Pb2GeSn [P-6m2] by DFT-r2SCAN => near-Fermi-level density of states (DOS, window half-width ≈ 0.2 eV) 0.390 states/eV per atom
tetragonal ZrMoN2 [P4/mmm], constrained to the HfZrN2 lattice by PW91 => near-Fermi-level density of states (DOS, window half-width ≈ 0.2 eV) 0.698 states/eV per atom, average band velocity magnitude at EF 4.524 10⁵ m/s
rock salt ScSe [Fm-3m] by WC => near-Fermi-level density of states (DOS, window half-width ≈ 0.2 eV) 0.638 states/eV per atom, average band velocity magnitude at EF 6.293 10⁵ m/s
trigonal WHfN2 [P-3m1] by WC => near-Fermi-level density of states (DOS, window half-width ≈ 0.2 eV) 0.218 states/eV per atom, average band velocity magnitude at EF 4.250 10⁵ m/s